DFT results

1. Ca2Ni3O8 in C2/m: r2SCAN computed direct gap E_g,dir 1.201 eV
2. ZnCdMgSe3 in P63mc, #186, (10-10) surface plane, t_film = 3.6 Å: r²SCAN+D3(BJ) computed direct gap E_g,dir 2.607 eV
3. ordered GaP0.5As0.5, slab model of the (010) surface, t_film ≈ 14 Å, surface ∥ parent {11-20}_hex, Sb replacing the outermost As: HSE06 computed direct gap E_g,dir 1.365 eV
4. MgGeF4 in P1, #1, freestanding sheet, number of layers: 1: HLE16 computed direct gap E_g,dir 6.534 eV
5. AuO in P21/c, #14: r2SCAN computed direct gap E_g,dir 0.667 eV
6. Ag2GeSTe2 in Cmc21, #36, (010) surface plane, t_film = 10.9 Å: HSE06 computed direct gap E_g,dir 1.196 eV
7. C in Fd-3m: LDA (VWN) computed direct gap E_g,dir 5.557 eV; vs expt.: smallest direct gap 7.4 eV (diamond, single crystal, 300 K, type IIa, optical)
8. GeSi5 in P21/m, (010) surface, 3.9 Å film, hydrogen-capped: mBEEF computed direct gap E_g,dir 2.537 eV
9. SnPtS2Se2 in Cm, sheet, 2 layers: HISS computed direct gap E_g,dir 2.030 eV
10. GaHg2CsSe4 in I222, #23, (010) surface plane, t_film = 12.4 Å: HSE06 computed direct gap E_g,dir 2.606 eV
11. HfY2MgO6 in P21/c, #14, (010) surface plane, t_film = 5.7 Å: HSE06 computed direct gap E_g,dir 4.451 eV
12. CoAgRb2Cl6 in P-3m1, #164, (10-10) surface plane, t_film = 11.8 Å: HSE06 computed direct gap E_g,dir 2.775 eV
13. AlScO3 in P21/m, #11, (010) surface plane, t_film = 11.3 Å: HSE06 computed direct gap E_g,dir 5.108 eV
14. Al2CaSe4, slab model of the (100) surface, ~7 Å thick, indexed on the ordered crystal's axes, outermost Se replaced by Te: HSE06 computed direct gap E_g,dir 3.347 eV
15. ordered Cs0.5Rb0.5ZnP in P-3m1, #164: HISS computed direct gap E_g,dir 1.725 eV, directionally averaged hole effective mass (harmonic mean) 0.243 m0
16. HgSnS in P3m1, (11-20) surface, 5.9 Å film: LDA computed direct gap E_g,dir 1.334 eV